DFT results

Compound; Space group; Method; Lowest zone-center optical phonon frequency (negative if imaginary) [1/cm]
Ta2V2CN; Pm; PET-OMAD-S (machine-learned potential); 142.5